DFT results

Adsorbed atomic N on the (0001) surface of elemental ruthenium [No. 194] (unreconstructed stepped (01$\bar{1}$9) slab, B-type steps (close-packed, triangular microfacet) alternating with A-type, terraces 10.5 Å wide on average, N adatom on an hcp site at the centre of the terrace, 3-fold coordinated by terrace Ru, 8.1 Å of step per adatom) was studied in DFT (PBEsol) (remark: converged only to about 0.04 eV), where its WF shift vs. the pristine surface equals 0.04 eV. Within DFT (PBEsol), the solute Sn on the (100) surface of copper [No. 225] (substitutional Sn on a step-edge Cu site of unreconstructed vicinal (9 $\bar{1}$ 1), 11.4 Å wide terraces, one Sn every 7.6 Å along the [011] step direction) (remark: converged only to about 0.04 eV) is found to have a WF shift vs. the pristine surface of 0.01 eV. Within DFT (PBEsol), adsorbed atomic S on the (111) surface of metallic silver [No. 225] (non-reconstructed (332) vicinal, 13.2 Å terraces separated by close-packed type-B steps with triangular microfacets, S at 8.6 Å intervals along the step, each binding 1 step-bottom, 2 step-edge and 2 terrace Ag) (remark: converged only to about 0.04 eV) is found to have a WF shift vs. the pristine surface of 0.16 eV. Adsorbed atomic O on the (111) surface of elemental rhodium [No. 225] (unreconstructed vicinal (557), A-type steps, 13.1 Å terraces, one O per 8.0 Å of step, O in an hcp site at the step, bound to 2 edge and 1 terrace Rh atoms) was studied in DFT (PBEsol) (remark: converged only to about 0.04 eV), where its WF shift vs. the pristine surface equals 0.22 eV. The solute Ag on the (111) surface of platinum [No. 225] (Ag dopant occupying a surface Pt lattice site at the step foot, one dopant per 8.3 Å step length, non-reconstructed (332) vicinal slab, 12.8 Å terraces, close-packed B-step with a triangular microfacet) was studied in DFT (PBEsol) (remark: converged only to about 0.04 eV), where its WF shift vs. the pristine surface equals -0.02 eV. The solute Cd on the (111) surface of nickel [No. 225] (substitutional Cd on an edge Ni site of the {100}-microfaceted (A) step of unreconstructed (557), terrace width 12.0 Å, Cd spacing 7.3 Å along the step) was studied in DFT (PBEsol) (remark: converged only to about 0.04 eV), where its WF shift vs. the pristine surface equals -0.13 eV. The solute Cu on the (110) surface of wolfram [No. 229] (Cu terrace adatom, non-reconstructed (5 4 $\bar{1}$) slab, steps ∥ [1$\bar{1}$1], 11.6 Å terraces, 8.2 Å of step per adatom) was studied in DFT (PBEsol) (remark: converged only to about 0.04 eV), where its WF shift vs. the pristine surface equals -0.20 eV. Adsorbed atomic F on the (110) surface of molybdenum [No. 229] (unreconstructed vicinal (5 4 $\bar{1}$) surface, steps along [1$\bar{1}$1], terrace width 11.5 Å, one F per 8.1 Å of step length, F at a mid-terrace site coordinated to 2 terrace Mo) was studied in DFT (PBEsol) (remark: converged only to about 0.04 eV), where its WF shift vs. the pristine surface equals 0.09 eV.